Crystal & Symmetry & System & experiment & Theory & Result \\
\hline
N$_2$TaTi & P4/mmm & biaxial ε$_∥$ = +3%, (001) plane & - & PBEsol & lattice parameter along the a axis 3.139 Å; lattice constant c 4.247 Å; calculated density 10.19 g cm⁻³; ⟨d$_{NN}$⟩ 2.124 Å; minimum first-shell distance around Ta 2.124 Å; longest Ta bond length in the first coordination shell 2.219 Å \\
C$_2$PTa & P3m1 & - & - & PBE+D3(BJ) & enthalpy of formation 0.4 eV atom⁻¹ \\
SrRuO3 & I4/mcm & +2.4% biaxial strain in the (001) plane, other dimensions held & unstrained SrRuO3 (perovskite, Pnma): ordered moment = 1.4 μB (for Ru, neutron diffraction) & PBE & DOS within ~0.2 eV of E$_F$ 0.455 states/eV per atom; spin polarization ratio near the Fermi energy -39.92 %; maximum local spin moment 1.362 μ_B; strain energy 14.75 meV per atom; average in-plane normal stress (+ tensile, − compressive) 7.802 GPa \\
SnPbGeSi & Pmm2 & +3% biaxial strain in the (001) plane, other dimensions held & - & PBEsol & ⟨d$_{NN}$⟩ 2.704 Å; minimum first-shell distance around Pb 2.724 Å; longest Pb bond length in the first coordination shell 2.764 Å \\
AlMg$_2$Mn$_3$Se$_8$ & R-3m & - & - & MACE-MPA-0 (machine-learned potential) & frequency of the lowest Γ-point optical mode (negative values denote imaginary frequencies) 64.75 cm⁻¹ \\
KLiNbO$_6$Ta & R3 & - & - & PBE0@PBE & theoretical direct gap E$_g$,dir 5.196 eV \\
FePtSr & Imma & uniaxial [100] strain of +2.4% & - & PBEsol & lattice parameter along the a axis 5.266 Å; unit-cell edge length b 5.654 Å; lattice constant c 7.545 Å; calculated density 10.01 g cm⁻³; ⟨d$_{NN}$⟩ 2.819 Å; minimum first-shell distance around Sr 3.124 Å \\
Si$_4$Ti$_3$Zr & Pm & biaxial ε$_∥$ = -2.4%, (100) plane & - & PBE & DOS within ~0.2 eV of E$_F$ 0.317 states/eV per atom; strain energy 18.52 meV per atom; average in-plane normal stress (+ tensile, − compressive) -8.180 GPa \\
Li$_2$NbO$_6$Ta & R3 & biaxial ε$_∥$ = +1.5%, (0001) plane & - & PBE & theoretical direct gap E$_g$,dir 4.112 eV \\
Co$_2$Si (dicobalt silicide) & P6$_3$/mmc & P = 16 GPa & - & AM05 & DOS within ~0.2 eV of E$_F$ 0.825 states/eV per atom \\
CaCdGeP$_2$ & P6$_3$mc & uniaxial [11-20] strain of +1% & - & r²SCAN & strain energy 0.607 meV per atom; uniaxial stress (tension positive) 0.833 GPa \\
BAlAsBi & P3m1 & on the lattice of BAlAsSb & - & PBE0 & theoretical direct gap E$_g$,dir 1.506 eV \\
In$_2$N$_5$Sc$_3$ & R-3m & P = 4 GPa & - & PBE & conduction-band effective mass 0.61 m₀ \\
Mn2AlB2 MAB phase & Cmmm & - & - & PBEsol & magnetization M 0.2 Bohr magnetons per atom \\
YHf2Zr & Pmm2 & +3.6% uniaxial strain along [001] & - & r²SCAN & volume 25 Å³/atom \\
Al$_4$CuRh & P4/mmm & P = 3 GPa & - & PBEsol & volume 16 Å³/atom \\